Calculated properties

LAK on r²SCAN geometries gives an O atom (bonded to 3 Ga; 3.90 Å from the defect) at an O vacancy with two H 3.5 and 4.1 Å away (charge 0; as two H on metals; the missing O was bonded to 1 In and 2 Ga; the metals nearest to the vacant site are Ga at 2.0 Å, In at 2.0 Å, Ga at 2.3 Å, In at 3.0 Å and In at 3.5 Å) in non-crystalline In-Ga oxide of metal composition In:Ga = 1:2 (remark: such values missed their lab check; a learned potential made the glass) a ¹⁷O quadrupole coupling C_Q (eQV_zz/h) of 6.27 MHz.

LAK on r²SCAN geometries gives an O atom (bonded to 3 In; 2.66 Å from the defect) at an O vacancy with one H 3.6 Å away (charge -1; as H on metal; the missing O was bonded to 3 In and 1 Zn; the metals nearest to the vacant site are In at 1.7 Å, In at 2.0 Å, In at 2.3 Å, In at 3.5 Å and In at 3.9 Å) in amorphous indium gallium zinc oxide with an atomic ratio of In:Ga:Zn = 10:1:1 (remark: such values missed their lab check; a learned potential made the glass; it may ionize in a larger cell; metals trap two of the electrons, and in HSE06 such forms are almost never as stable as charge +1) a ¹⁷O quadrupole coupling C_Q (eQV_zz/h) of 4.49 MHz.

DFT-r2SCAN gives an O atom (bonded to 3 Ga; to 1 In and 3 Ga without the defect; 2.64 Å from the defect) at an O vacancy with one H 4.1 Å away (charge -1; as H on metal; the missing O was bonded to 1 In and 2 Ga; the metals nearest to the vacant site are In at 1.6 Å, In at 1.6 Å, In at 2.9 Å, In at 3.2 Å and Ga at 3.5 Å) in non-crystalline In-Ga oxide of metal composition In:Ga = 2:1 (remark: such values missed their lab check; a learned potential made the glass; metals trap two of the electrons, and in HSE06 such forms are almost never as stable as charge +1) a ¹⁷O quadrupole coupling C_Q (eQV_zz/h) of 3.40 MHz and an electric-field-gradient (EFG) asymmetry η of 0.23.

LAK on r²SCAN geometries predicts that an O atom (bonded to 1 In and 2 Zn at 1.86 to 2.06 Å) in amorphous In-Ga-Zn oxide (In:Ga:Zn = 2:3:1) (defect-free, quenched sample 3) (remark: such values missed their lab check; a learned potential made the glass) has a ¹⁷O quadrupole coupling C_Q (eQV_zz/h) of 4.13 MHz.

HSE06 on r²SCAN geometries gives an O atom (bonded to 1 In and 3 Zn; 3.56 Å from the defect) at an O vacancy (charge +2; the missing O was bonded to 1 In and 3 Zn; nearest metals Zn at 2.1 Å, Zn at 2.1 Å, In at 2.5 Å, Zn at 2.8 Å and In at 3.3 Å) in non-crystalline In-Zn oxide of metal composition In:Zn = 1:3 (remark: such values missed their lab check; a learned potential made the glass) a ¹⁷O quadrupole coupling C_Q (eQV_zz/h) of -1.49 MHz.

LAK on r²SCAN geometries gives an O atom (bonded to 1 In and 3 Ga at 1.87 to 2.29 Å) in non-crystalline In-Ga oxide of metal composition In:Ga = 1:5 (defect-free, melt-quenched sample 8) (remark: such values missed their lab check; a learned potential made the glass) a ¹⁷O quadrupole coupling C_Q (eQV_zz/h) of -3.17 MHz.

LAK on r²SCAN geometries gives an O atom (bonded to 2 In and 2 Zn; 3.05 Å from the defect) at interstitial H (charge -1; as a hydroxyl; nearest metals Zn at 2.4 Å, Zn at 2.5 Å, In at 2.9 Å, Zn at 3.0 Å and In at 3.1 Å) in non-crystalline In-Zn oxide of metal composition In:Zn = 1:2 (remark: such values missed their lab check; a learned potential made the glass; it may ionize in a larger cell; metals trap two of the electrons, and in HSE06 such forms are almost never as stable as charge +1; includes a lasting rearrangement of the glass) a ¹⁷O quadrupole coupling C_Q (eQV_zz/h) of -2.44 MHz.

LAK on r²SCAN geometries gives an O atom (bonded to 4 Zn; 2.93 Å from the defect) at an O vacancy (charge +2; the missing O was bonded to 4 Zn; nearest metals Zn at 2.1 Å, Zn at 2.6 Å, Zn at 2.7 Å, Zn at 2.8 Å and Zn at 3.4 Å) in amorphous Ga-Zn oxide (Ga:Zn = 1:5) (remark: such values missed their lab check; a learned potential made the glass) a ¹⁷O quadrupole coupling C_Q (eQV_zz/h) of -2.35 MHz.